DFT results

Task: estimate the DFT-PBEsol result for BaSr (space group P6₃/mmc) (remark: doubtful).
Answer: avg. Fermi velocity vF 2.286 10⁵ m/s